First-principles data

Within r2SCAN, Ba2Ga3Sn intermetallic in Fmmm is found to have a ΔH_f of -0.65 eV atom⁻¹.
potassium tetraselenotungstate in Pnma was studied in r²SCAN+rVV10, where its ΔH_f equals -0.95 eV atom⁻¹.
HfBe8Ag16Si7Te32 in I-4 was studied in HSEsol, where its ΔH_f equals -0.26 eV atom⁻¹.
actinium telluride (AcTe) in Fm-3m was studied in r²SCAN+rVV10, where its ΔH_f equals -1.76 eV atom⁻¹.
potassium cadmium oxide (K2Cd2O3) in P2_1/c was studied in r2SCAN, where its ΔH_f equals -1.29 eV atom⁻¹.
Y3CoAl3 intermetallic in C2/m was studied in r2SCAN, where its ΔH_f equals -0.40 eV atom⁻¹.
Within r²SCANh, BeZn3Hg4Mg8S16 in I-4m2 is found to have a ΔH_f of -1.16 eV atom⁻¹.
SrAcAl intermetallic in P6_3/mmc was studied in r2SCAN, where its ΔH_f equals -0.20 eV atom⁻¹.
Within r²SCANh, yttrium molybdenum oxide (YMoO3) in Pnma is found to have a ΔH_f of -2.86 eV atom⁻¹.
barium lead telluride (BaPb3Te4) in R-3m was studied in r²SCAN+rVV10, where its ΔH_f equals -0.87 eV atom⁻¹.
Mn3Ga4 intermetallic in C2/m was studied in r2SCAN, where its ΔH_f equals -0.15 eV atom⁻¹.
CuAsTe in Pnma was studied in r2SCAN, where its ΔH_f equals -0.07 eV atom⁻¹.
Within r²SCAN+rVV10, YAsS in Pnma is found to have a ΔH_f of -1.84 eV atom⁻¹.
La2Te2S in Cmc21 was studied in r²SCAN+rVV10, where its ΔH_f equals -2.07 eV atom⁻¹.
Within r2SCAN, mercury cadmium telluride (Hg2CdTe3) in Cc is found to have a ΔH_f of -0.32 eV atom⁻¹.
Within r²SCAN+rVV10, UK4TeO8 in Cmmm (without spin polarization) is found to have a ΔH_f of -2.28 eV atom⁻¹.